Computed values

[r2SCAN+rVV10] low-cristobalite SiO₂(101) (single-silanol coverage: 4.9 nm⁻²), band of the umbrella of CH3 bonded to Al (one mode per cell) at the reacting site after the step O-SiMe3* + AlMe2(OiPr) → O-AlMe(OiPr)* + SiMe4 (earlier: SiMe3(NMe2) binds at O-H and loses NMe2 as HNMe2), lateral cell size 1.6 nm² (remark: not checked against measurements; the product may have lower forms): infrared band strength per cell for out-of-plane polarisation = 18 km/mol
[GGA-PBEsol] β-Si₃N₄(10-10) with 4.5 NH₂/nm² and 4.5 NH/nm², band of the Si-C stretch of CH3 bonded to Si (mixed with the rock of CH3 bonded to Si; 3 modes per cell) at the reacting site after the step N-H* + SiMe3(NMe2) → N-SiMe3* + HNMe2, lateral cell size 1.3 nm² (remark: not checked against measurements; the product may have lower forms; rough, from few k-points): I_IR per cell (in-plane, x + y) = 69 km/mol
[GGA-PBEsol] pristine Si(001)(2×1), band of the symmetric Sn-H stretch of SnH2 bonded to Ge (one mode per cell) at the reacting site after the step SnH4(g) → SnH3* + H* (at neighbouring atoms of two dimers in one row (bare Si and bare Ge)), lateral cell size 2.4 nm² (remark: not checked against measurements; the product may have lower forms; rough, from few k-points): I_IR per cell (in-plane, x + y) = 150 km/mol
[GGA-PBEsol] Ge(100)-(2×1), with one H on each dimer atom, band of the rock of CH3 bonded to C (mixed with the rock of CH3 bonded to N; C-C stretch of CH3 bonded to C; the highest in wavenumber of 3 such; 2 modes per cell) at the reacting site after the step Ge-H* + Hf(NEtMe)4 → Ge-Hf(NEtMe)3* + HNEtMe, 1.3 nm² cell (remark: not checked against measurements; the product may have lower forms): infrared band strength per cell for out-of-plane polarisation = 0.3 km/mol
[rev-vdW-DF2] hydroxylated m-HfO₂(001) with 7.6 bridging OH/nm², band of the bend of OH bonded to two Hf (the 3rd highest in wavenumber of 3 such; 3 modes per cell) at the reacting site before the step O-H* + O-HfCl3* → (O)2HfCl2* + HCl (earlier: HfCl4 binds at O-H and loses Cl as HCl; one surface proton had also moved), lateral cell size 1.1 nm² (remark: not checked against measurements): infrared band strength per cell for out-of-plane polarisation = 16 km/mol
[GGA-PBEsol] hydroxylated α-Al₂O₃(0001) surface with 15.3 bridging OH groups per nm², band of the umbrella of CH3 bonded to Si (2 modes per cell) at the reacting site after the step O-H* + O-SiMe2(NMe2)* → (O)2SiMe2* + HNMe2 (earlier: SiMe2(NMe2)2 binds at O-H and loses NMe2 as HNMe2), lateral cell size 1.4 nm² (remark: not checked against measurements; the product may have lower forms): infrared band strength per cell for out-of-plane polarisation = 39 km/mol
[rev-vdW-DF2] amorphous InGaZnO₄ surface with 6.9 OH groups per nm², band of the In-O stretch of OH bonded to Hf and In (one mode per cell) at the reacting site after the step O-HfCl3* + H2O → O-HfCl2(OH)* + HCl (earlier: HfCl4 binds at O-H and loses Cl as HCl), lateral cell size 1.2 nm² (remark: not checked against measurements; one small patch, and a learned potential made the glass; other bonds also changed, which the equation doesn't show; the product may have lower forms): infrared band strength per cell for out-of-plane polarisation = 13 km/mol